First-principles data

| Crystal | Symmetry | Case | Theory | Remark | min. Zr-N distance at max. stress (neighbors defined at zero strain) [Å] | Longest Zr-N distance at maximum stress among pairs that are neighbours in the undeformed lattice [Å] |
|---|---|---|---|---|---|---|
| zirconium mononitride | Fm-3m | (110)[1-10] shear with a fixed superimposed hydrostatic pressure of 4 GPa, other stresses relaxed to their hydrostatic values, stress and strain in excess of the hydrostatic preload | r²SCAN | past the first instability in r2SCAN | 2.15 | 2.61 |